Calculated properties

At the DFT-LDA level, USn [R3̄m] (+2.4% axial strain along [0001] at fixed cross-section) shows an average DOS within approximately ±0.2 eV of the Fermi level of 2.437 states/eV per atom, a spin polarization near EF of 39.91 %, a highest spin moment of any atom of 1.643 μB, an energy difference ΔE with respect to the unstrained lattice of 8.088 meV per atom and an applied uniaxial stress (σ > 0 for tension) of 4.714 GPa.
According to DFT (r2SCAN), Sc4ZrZn5 [P4/mmm] has a formation energy from the elements of -0.4 eV/atom.
At the LDA (VWN) level, WN [P63mc] (remark: doubtful: it includes the strain energy of another functional's geometry) shows a total energy with respect to the Pnma structure of 189.4 meV per atom.
According to hybrid DFT (HSE06), ZrFeCo₄ [F4̄3m] has an average DOS within approximately ±0.2 eV of the Fermi level of 0.337 states/eV per atom, a spin polarization near EF of 6.28 % and a highest spin moment of any atom of 3.289 μB.